Calculated properties

| compound | case | theory | remark | result |
|---|---|---|---|---|
| gaseous ZrHCl3 | name: trichlorohydridozirconium | ωB97M-V//ωB97X-D3(BJ) | - | ΔE for cation relaxation from the neutral equilibrium structure to a rearranged structure -1.75 eV; anion relaxation energy (E_relaxed − E_neutral geometry) -0.46 eV |
| (101)-oriented α-cristobalite SiO2 with a single-silanol surface concentration of 4.9 × 10¹⁴ cm⁻² | surface O atom (bonded to H and Si, and to Ta of the adsorbate; level with the adsorbate-free surface's top heavy atom) beside the adsorbed product of the step O-TaCl4* + SiH4 → O-TaHCl3* + SiH3Cl (earlier: TaCl5 binds at O-H and loses Cl as HCl), adsorbed at an areal density of 0.61/nm² | HSE06 ΔSCF on r²SCAN+rVV10 geometries | its lab check passed, but had no case like this; the product may have lower forms | BE(O 1s) relative to E_vac of the surface prior to adsorption (single-line experimental calibration) 539.43 eV; ΔEB(O 1s) relative to the substrate line 1.48 eV |
| ceria (cerium dioxide) | Cr interstitial defect (Cr_i), with Δμ_Cr = 0 eV relative to the elemental phase | r²SCAN with HSE06 band edges | a lower state may be missing; an unsure finite-size correction; not checked against measurements | formation energy in the +6 charge state with the Fermi level at the valence band maximum -8.48 eV; formation energy in the +5 charge state with the Fermi level at the valence band maximum -8.44 eV; formation energy in the +4 charge state with the Fermi level at the valence band maximum -7.83 eV |
| N2_ads on copper (111) | - | detailed balance with unit sticking on r²SCAN+rVV10//rev-vdW-DF2 | the same calculation in rev-vdW-DF2 missed its lab check on binding energies | log10 of the thermal desorption rate constant k_des in s⁻¹ at 200 °C 12.2; log10 of the thermal desorption rate constant k_des in s⁻¹ at 300 °C 12.2; log10 of the thermal desorption rate constant k_des in s⁻¹ at 400 °C 12.2 |
| clean ruthenium (0001) surface | tricarbonyl(trimethylenemethane)ruthenium adsorbed on a full inhibitor layer of bis(dimethylamino)dimethylsilane (bound by SiMe2(NMe2)2 → SiC6H17N2* + ½ H2; 1.9 per nm²), less one molecule per cell,, 1.57 nm² of surface per supercell | rev-vdW-DF2//r²SCAN+rVV10 | not checked against measurements | energy change on adsorption of the intact molecule (negative if bound) -2.74 eV |
| a-Al2O3 (7.2 OH/nm²) | C atom (bonded to 3 H and Al; one of 2 alike) of intact adsorbed AlMe2Cl, adsorbed at an areal density of 0.90/nm² | r²SCAN ΔSCF on r²SCAN+rVV10 geometries | its lab check passed, but had no case like this; one small patch, and a learned potential made the glass; the surface is metastable, as it has a lower form; a bond of the surface opens | BE(C 1s) relative to E_vac of the surface prior to adsorption (single-line experimental calibration) 288.45 eV |
| distorted cubic TaN(100) without adsorbates | C atom (bonded to H, C and N, and to Ta of the surface; one of 2 alike) of intact adsorbed pyridine, adsorbed at an areal density of 0.65/nm² | r²SCAN on r²SCAN+rVV10 geometries | the thin slab distorts; the surface is metastable, as it has a lower form | C Bader charge (ground state) 0.22 e; C Bader charge (core-hole state, incl. hole charge) -0.90 e; ΔN_Bader of the adsorbate (core-hole state minus ground state, overestimates charge transfer) 0.76 |
| gas-phase reaction [Sc(SH)3]2 → 2 Sc(SH)3 | - | CCSD(T)//PBE0-D3(BJ) | not checked against measurements | heat of dissociation at 298 K 242.5 kJ/mol |